Calculated properties

## chlorinated m-HfO$_{2}$($\bar{1}$11) with 2.3 terminal Cl and 6.9 bridging Cl per nm², recoil ejection of HfCl from the surface, Hf at z$_{top}$ − 2.88 Å (z$_{top}$ = highest atom), HfCl kicked as one unit along the outward normal with its shared ligands, bonded to the surface via 6 Hf-O, 1 Hf-Cl and 1 Cl-Hf, A = 1.31 nm², T = 0 K
r2SCAN results
remark: on a coarse k-mesh that may miss the band edges
computed slab band gap before the recoil: 3.66 eV

## rearranged form of fluorinated wurtzite ZnO(10-10), with F, recoil ejection of F from the surface, kick 25° from the outward normal at a random open azimuth to the F atom, which has 2 F-Zn bonds to the surface and is outermost, 1.34 nm² cell at 0 K
r2SCAN results
remark: on a coarse k-mesh that may miss the band edges
computed slab band gap before the recoil: 1.81 eV

## pristine Ge(100) in the p(2×2) buckled-dimer reconstruction after an uptake of 12.5 Cl atoms nm⁻², recoil ejection of GeCl2 from the surface, T = 0 K, supercell area 1.28 nm², outward normal recoil of the whole GeCl$_{2}$ species, with its Ge atom 1.46 Å deeper than the topmost atom and 2 Ge–Ge bonds to the surface
r2SCAN results
remark: on a coarse k-mesh that may miss the band edges
computed slab band gap before the recoil: 1.50 eV

## initially bare diamond(100), with symmetric dimers (2×1), then modified (added F: 7.9 per nm²), recoil ejection of F from the surface, F knocked outward at 0° to the surface normal, no atom higher, 1 F-C bond to the substrate, 1.01 nm² supercell at 0 K
r2SCAN results
remark: on a coarse k-mesh that may miss the band edges
computed slab band gap before the recoil: 2.74 eV